Task: estimate the PBE0-D3(BJ)//ωB97X-D3(BJ) result for the gas-phase abstraction reaction of H atoms with RhH(CO)4 to give Rh(CO)4 and H2 (remark: the same calculation in ωB97M-V missed its lab check on transition metals' reaction enthalpies).
Answer: ΔrH(298 K) -144.4 kJ/mol

Q: What does PBE0-D3(BJ) give for the gas-phase reaction Ge(NEtMe)4 → Ge(NHMe)(NEtMe)3 + C2H4 (remark: not checked against measurements)?
A: The ΔH_rxn at 298 K is 96.2 kJ/mol and the molar reaction entropy Δ_rS_m at 298 K and 1 bar is 187 J/(mol K).

Q: What does optB88-vdW//PBE0-D3(BJ) give for the gas-phase reaction AlH2(CH3) → Al(CH3) + H2 (remark: the same calculation in ωB97M-V missed its lab check)?
A: The ΔrH(298 K) is 105.7 kJ/mol.

Q: What does r2SCAN-D4//ωB97X-D3(BJ) give for the gas-phase silylation Ga(C2H5)3 + SiH4 → Ga(C2H5)2(SiH3) + C2H6 (remark: not checked against measurements)?
A: The ΔrH(298 K) is -37.6 kJ/mol.

Q: What does ωB97M-V//PBE0-D3(BJ) give for the gas-phase reaction TeEt2 + H2O → TeEt(OH) + C2H6 (remark: not checked against measurements)?
A: The ΔH_rxn at 298 K is 20.1 kJ/mol, the ΔG (298 K, 1 bar) is 17 kJ/mol, the ΔG (500 K, 1 bar) is 14 kJ/mol and the ΔG (700 K, 1 bar) is 12 kJ/mol.

Q: What does PBE0-D3(BJ)//ωB97X-D3(BJ) give for the formation of PtH(OH)Cl2(CO) from PtCl2(CO) and H2O by gas-phase oxidative addition (remark: the same calculation in ωB97M-V missed its lab check on transition metals' reaction enthalpies)?
A: The ΔrH(298 K) is 53.7 kJ/mol.

Task: estimate the PBE0-D3(BJ) result for the gas-phase reaction AlH(CH3)I → AlI + CH4 (remark: not checked against measurements).
Answer: ΔrH(298 K) 61.2 kJ/mol and ΔrS at 298 K, 1 bar 99 J/(mol K)

Q: What does PBE0-D3(BJ) give for the gas-phase reaction CH3N(CH3)CH2CH2NCH2 → HN(CH3)2 + CH2CHNCH2 (remark: not checked against measurements)?
A: The ΔrH(298 K) is 69.9 kJ/mol and the ΔrS at 298 K, 1 bar is 174 J/(mol K).